Calculations on AgFrAt2 in P4/nmm with DFT (r2SCAN) yield a volume of 47.5 Å³/atom.

Calculations on CsHgSb in P63/mmc with HSEsol yield a density of 6.43 g/cm³.

With DFT (r2SCAN), we obtain for Cu2BaGeSe4 in P2/c a magnetic moment of 0.00 μB/atom.

In the lab, PbBi2Se4 (R-3m) shows a band gap of 0.32 eV. Calculations on lead bismuth selenide (PbBi2Se4) in R-3m with HSE06+D3 yield a calculated least direct gap of 0.59 eV, a density of 8.23 g/cm³ and an energy above competing phases of 1 meV/atom.

Calculations on UPtGe in Pnma with DFT (r2SCAN) yield a formation energy of -0.86 eV/atom.

Calculations on lithium nickel aluminum oxide (Li2Ni3Al2O8) in P1 with r2SCAN+U (remark: the magnetic order is undecided) yield a largest atomic moment of 1.66 μB, a magnetisation of 0.17 T, a size of the spin polarisation at Fermi level of 100 % and a lead of parallel spins over the best other order of -8.2 meV per magnetic atom.

With DFT (r2SCAN), we obtain for potassium lanthanum iridium oxide (K2LaIrO6) in Fm-3m a magnetic moment of 0.00 μB/atom.

With r2SCAN+rVV10, we obtain for lithium chromium technetium oxide (Li4Cr2TcO7) in P-1 a calculated band gap of 1.73 eV.